Compound & System & Theory & Remark & Result \\
\hline
an isolated pair of neutral Y and Pd atoms & lowest electronic state found, classical scattering by the repulsive part of the potential, by centre-of-mass energy & scalar-relativistic r2SCAN & not checked against measurements & momentum-transfer cross section at 100 eV 4.58 Å²; momentum-transfer cross section at 300 eV 3.03 Å²; momentum-transfer cross section at 1000 eV 1.76 Å²; momentum-transfer cross section at 3000 eV 0.928 Å² \\
pair of neutral Si and Sn atoms in vacuum & lowest electronic state found, classical scattering by the repulsive part of the potential, by centre-of-mass energy & scalar-relativistic ωB97M-V & not checked against measurements; the basis may hold a barely bound electron too tightly & momentum-transfer cross section at 3000 eV 0.584 Å² \\